Computed values

formula	case	functional	remark	VBM energy of the doped crystal relative to the pristine VBM, after alignment at the host cores [eV]	spectral weight retained by the valence band edge [%]	atom-projected weight of H at the valence band edge EV [%]	EC(doped) − EC(undoped) with the host cores aligned [eV]	Bloch spectral weight of the CB edge [%]	H contribution to the conduction band minimum [%]
H-doped SnO2 (P42/mnm, 1.04% of O sites substituted, 5.7×10²⁰ cm⁻³)	neutral dopants on a regular lattice, r2SCAN cell of the dopant-free crystal, SOC off	LAK on r2SCAN geometries	not checked against measurements	-0.019	96	0.0	0.096	97	0.9